Calculated properties

[r2SCAN+rVV10] Ta2WMoSi8 in Cmm2 (remark: doubtful: it includes the strain energy of another functional's geometry): heat of formation = -0.40 eV atom⁻¹